Nb$_{3}$Ge (P1, No. 1)
functional: r2SCAN
bulk modulus: 180 GPa